DFT results

| crystal | symmetry | functional | energy per atom referenced to the Pm-ordered phase with 33% unlike pairs [meV/atom] |
|---|---|---|---|
| monoclinic scandium aluminum nitride Sc5Al3N8 | P2/m, #10 | MACE-MPA-0 (machine-learned potential) | -1.751 |